Crystal; Space group; Functional; ΔH_f [eV/atom]
silver copper chromium oxide AgCuCr2O4; C2/m; DFT (PBEsol); -1.38